LaHCl2 (R3m, No. 160) by r2SCAN+rVV10 -> avg. Bader charge (La) 2.01 e, avg. Bader charge (H) -0.59 e, avg. Bader charge (Cl) -0.71 e
C28H32N6 (P-1, No. 2) by r2SCAN+rVV10 -> elastic stiffness C44 10.2 GPa, elastic stiffness C55 3.1 GPa, elastic stiffness C66 2.3 GPa, elastic stiffness C14 0.1 GPa, elastic stiffness C15 0.0 GPa, elastic stiffness C16 -0.3 GPa
Rh6CoMn (P4/mmm, No. 123) by r²SCAN -> ΔH_f -0.10 eV atom⁻¹
Ga2PtMgBa (Imm2, No. 44) by r²SCAN -> avg. Bader charge (Ba) 1.23 e, avg. Bader charge (Mg) 1.47 e, avg. Bader charge (Pt) -1.77 e, avg. Bader charge (Ga) -0.46 e